First-principles data

* hexagonal FeAgP in P-62m: PET-OMat-S (machine-learned potential) lowest optical phonon at the zone centre (negative if imaginary) -94.00 cm⁻¹
* orthorhombic MoTi in Cmmm, +2% uniaxial strain parallel to [001]: DFT (LDA) lowest optical phonon at the zone centre (negative if imaginary) 181.0 cm⁻¹
* Pb2CdSe3 in P-3m1: DFT-PBE lowest optical phonon at the zone centre (negative if imaginary) 41.85 cm⁻¹
* tetragonal GaBiO2Te in I4mm: DFT (LDA) lowest optical phonon at the zone centre (negative if imaginary) 36.92 cm⁻¹
* CoCu in I41/amd: MACE-MPA-0 (machine-learned potential) lowest optical phonon at the zone centre (negative if imaginary) 140.4 cm⁻¹
* trigonal Ga2InLuO6 in P-3m1: DFT-PBEsol lowest optical phonon at the zone centre (negative if imaginary) 77.92 cm⁻¹, mean electronic relative permittivity 4.362, long-wavelength refractive index (mean over directions) 2.089, birefringence (extraordinary less ordinary index) -0.005
* monoclinic AlCl3 in C2/m, -1% uniaxial strain parallel to [010]: PBE+D3(BJ) lowest optical phonon at the zone centre (negative if imaginary) 114.5 cm⁻¹, mean electronic relative permittivity 3.117, long-wavelength refractive index (mean over directions) 1.766 [experimental value: unstrained AlCl3 (C2/m): refractive index 1.56 (at 589 nm)]
* monoclinic GaAl2In2P5 in C2: PET-OMat-S (machine-learned potential) lowest optical phonon at the zone centre (negative if imaginary) 86.49 cm⁻¹